Calculated properties

Rb$_6$OSe$_2$ [P$\bar{3}$m1] was studied in HSE06+D3, where its magnetization M equals 0.0 μ_B/atom.
Within phonons alone in r²SCAN, at 300 K, RbRu$_2$P$_2$ [I4/mmm] is found to have a r2SCAN electron mean free path at 300 K of 10.1 nm.
Na$_2$MgF$_4$ [C2/m] was studied in rev-vdW-DF2, where its magnetization M equals 0.0 μ_B/atom.
LiZn2O(BO3) [Pc] was studied in G0W0@r²SCAN, where its lowest direct r2SCAN+G0W0 bandgap equals 5.17 eV and its difference between the direct and fundamental band gaps (G0W0 from r2SCAN) equals 0.00 eV.
NaHS [P2$_1$/m] was studied in HSE06, where its calculated lowest direct bandgap equals 4.42 eV.
Within r2SCAN, LiMgBO3 [P63/m] is found to have a volumetric mass density of 2.71 g/cm3 and a cohesive energy of the solid of 5.70 eV/atom.
ThPtBi [F$\bar{4}$3m] was studied in PBEsol, where its volumetric mass density equals 13.15 g/cm3 and its density of states at the Fermi level equals 1.12 per eV per atom.
NaCuSn$_4$Te$_5$ [I$\bar{4}$] was studied in HSE06, where its calculated lowest direct bandgap equals 0.74 eV.